Simulation summary

compound  space group  measured  method  remark  result
ZnAl2Te4  I-4  -  a search for surface states (r2SCAN+rVV10)  may differ on a face or cut of like energy  calculated reach of empty surface states into the gap 0.00 eV; calculated reach of filled surface states into the gap 0.58 eV; calculated part of the gap that surface states fill 0.58 eV
pyrochlore Lu2Ti2O7  Fd-3m  density 7290 kg/m³, or 7.29 g/cm³  HSE06 hybrid DFT  -  calculated least direct gap 4.47 eV; calculated band gap with spin-orbit coupling 4.43 eV; density 7.42 g/cm³; energy above competing phases 21 meV/atom